Computed values

* orthorhombic (Pca2_1) Hf0.5Zr0.5O2(001) ferroelectric capacitor with Mo(110) electrodes at zero bias, 8 cation planes thick, ordered alloy, bcc Mo strained to fit the film, abrupt single-domain model, polarization counted from cubic fluorite, polarized from bottom to top, with one added O atom between cation planes 4 and 5 from the bottom, one per 79 Å², neutral cell, planes counted from the interface that the polarization points away from: r2SCAN+rVV10 (remark: not checked against measurements) out-of-plane polar cation–anion displacement δz in cation plane 2 0.27 Å, out-of-plane polar cation–anion displacement δz in cation plane 3 0.28 Å, out-of-plane polar cation–anion displacement δz in cation plane 4 0.31 Å, out-of-plane polar cation–anion displacement δz in cation plane 5 0.33 Å, out-of-plane polar cation–anion displacement δz in cation plane 6 0.28 Å, out-of-plane polar cation–anion displacement δz in cation plane 7 0.28 Å